{"compound": "CoNiGe", "space_group": "Pmc21, orthorhombic", "system": "(100) face, 9.4 Å thick film", "method": "PET-OMat-S (machine-learned potential)", "surface energy [J/m2]": 1.8}
{"compound": "Zr2Zn3", "space_group": "Fdd2, orthorhombic", "system": "(100) face, 4.6 Å thick film", "method": "DFT-HSE06", "remark": "doubtful: it includes the strain energy of another functional's geometry", "surface energy [J/m2]": 1.5}
{"compound": "Nb4Pt", "space_group": "C2/m", "system": "(100) surface, 13.2 Å film", "method": "DFT-PBEsol", "surface energy [J/m2]": 3.3}
{"compound": "Mg2Cd2S3Te", "space_group": "P3m1", "system": "(11-20) surface, 10.5 Å film", "method": "DFT-PBEsol", "surface energy [J/m2]": 0.3}
{"compound": "Ta2RuNiSi2", "space_group": "R3m, rhombohedral", "system": "(11-20) face, 10.2 Å thick film", "method": "optB86b-vdW", "remark": "doubtful: it includes the strain energy of another functional's geometry", "surface energy [J/m2]": 2.7}
{"compound": "KCl3", "space_group": "P-1", "system": "(001) surface, 15.2 Å film", "method": "DFT-r2SCAN", "surface energy [J/m2]": 0.1}
{"compound": "Sc4Pt2AgZn", "space_group": "R-3m, rhombohedral", "system": "(11-20) face, 9.3 Å thick film", "method": "SevenNet-0 (machine-learned potential)", "surface energy [J/m2]": 1.0}
{"compound": "CoAgAl2", "space_group": "I-4m2, tetragonal", "system": "(100) face, 5.5 Å thick film", "method": "DFT-HSE06", "remark": "doubtful: it includes the strain energy of another functional's geometry", "surface energy [J/m2]": 1.6}
{"compound": "K3F2Br", "space_group": "Immm, orthorhombic", "system": "(010) face, 13.1 Å thick film", "method": "PET-MAD-S 1.6 (machine-learned potential)", "surface energy [J/m2]": 0.2}
{"compound": "ScBiSe3", "space_group": "P21/m", "system": "(010) surface, 7.9 Å film", "method": "DFT-r2SCAN", "surface energy [J/m2]": 0.5}
{"compound": "Rh3GeBi2", "space_group": "Cmc21, orthorhombic", "system": "(100) face, 11.6 Å thick film", "method": "MS-PBEl", "remark": "doubtful: it includes the strain energy of another functional's geometry", "surface energy [J/m2]": 0.8}
{"compound": "Sc5Pd4Au", "space_group": "P4/mmm, tetragonal", "system": "(101) face, 12.8 Å thick film", "method": "PET-OMat-S (machine-learned potential)", "surface energy [J/m2]": 1.4}
{"compound": "Sc2Pt4AlSi", "space_group": "Amm2, orthorhombic", "system": "(010) face, 3.5 Å thick film", "method": "DFT-PBEsol", "surface energy [J/m2]": 1.8}
{"compound": "TaFe2Pt", "space_group": "I-4m2, tetragonal", "system": "(100) face, 7.4 Å thick film", "method": "MACE-MPA-0 (machine-learned potential)", "surface energy [J/m2]": 2.5}
{"compound": "platinum(IV) sulfide (PtS2)", "space_group": "Fd-3m, cubic", "system": "(001) face, 12.5 Å thick film", "method": "DFT-HSE06", "remark": "doubtful: it includes the strain energy of another functional's geometry", "surface energy [J/m2]": 0.9}
{"compound": "Sr2Cu2HfSe5", "space_group": "C2/m", "system": "(010) surface, 4.0 Å film", "method": "PET-OMat-S (machine-learned potential)", "surface energy [J/m2]": 0.3}
{"compound": "Na3Ca2TaO6", "space_group": "Fddd", "system": "(001) surface, 14.6 Å film", "method": "optB88-vdW", "remark": "doubtful: it includes the strain energy of another functional's geometry", "surface energy [J/m2]": 1.2}
{"compound": "TaMo6", "space_group": "R-3, rhombohedral", "system": "(11-20) face, 11.8 Å thick film", "method": "r2SCAN+SOC", "remark": "doubtful: it includes the strain energy of another functional's geometry", "surface energy [J/m2]": 3.3}
{"compound": "IrNi4", "space_group": "I4/m, tetragonal", "system": "(100) face, 8.4 Å thick film", "method": "DFT-HSE06", "remark": "doubtful: it includes the strain energy of another functional's geometry", "surface energy [J/m2]": 1.9}
{"compound": "CaMg3", "space_group": "P63/mmc, hexagonal", "system": "(10-11) face, 7.9 Å thick film", "method": "MS-PBEl", "remark": "doubtful: it includes the strain energy of another functional's geometry", "surface energy [J/m2]": 0.6}
{"compound": "Pd2Al", "space_group": "Pnma", "system": "(001) surface, 7.8 Å film", "method": "DFT-HSE06", "remark": "doubtful: it includes the strain energy of another functional's geometry", "surface energy [J/m2]": 1.7}
{"compound": "Pb6Se5Te", "space_group": "C2/m, monoclinic", "system": "(010) face, 13.1 Å thick film", "method": "DFT-r2SCAN", "surface energy [J/m2]": 0.3}
{"compound": "Mn3Fe5", "space_group": "R-3m, rhombohedral", "system": "(11-20) face, 3.6 Å thick film", "method": "MEAM (force field)", "remark": "not the ground state", "surface energy [J/m2]": 2.0}
{"compound": "NiAgCu2", "space_group": "R3m, rhombohedral", "system": "(11-20) face, 6.6 Å thick film", "method": "EAM (force field)", "surface energy [J/m2]": 1.4}
{"compound": "ScAuGa", "space_group": "P63/mmc, hexagonal", "system": "(11-20) face, 8.8 Å thick film", "method": "DFT-HSE06", "remark": "doubtful: it includes the strain energy of another functional's geometry", "surface energy [J/m2]": 1.6}
{"compound": "BaMgCu2", "space_group": "P63/mmc, hexagonal", "system": "(11-20) face, 9.0 Å thick film", "method": "HSE12", "remark": "doubtful: it includes the strain energy of another functional's geometry", "surface energy [J/m2]": 0.6}
{"compound": "YScCSe", "space_group": "R3m", "system": "(11-20) surface, 8.9 Å film", "method": "DFT-HSE06", "surface energy [J/m2]": 1.3}
{"compound": "CdZn2S3", "space_group": "P31m, trigonal", "system": "(10-10) face, 17.5 Å thick film", "method": "Stillinger-Weber (force field)", "surface energy [J/m2]": 1.0}
{"compound": "RbZnP", "space_group": "P-6m2, hexagonal", "system": "(11-20) face, 6.1 Å thick film", "method": "r2SCAN+D3(BJ)", "surface energy [J/m2]": 0.6}
{"compound": "Ba2AuN", "space_group": "R-3m, rhombohedral", "system": "(11-20) face, 6.0 Å thick film", "method": "DFT-r2SCAN", "surface energy [J/m2]": 0.6}
{"compound": "PdPtGe", "space_group": "I-4m2, tetragonal", "system": "(100) face, 9.9 Å thick film", "method": "DFT-PBEsol", "surface energy [J/m2]": 1.4}
{"compound": "ScAg2InO4", "space_group": "P-3m1", "system": "(10-10) surface, 8.4 Å film", "method": "MACE-MPA-0 (machine-learned potential)", "surface energy [J/m2]": 0.7}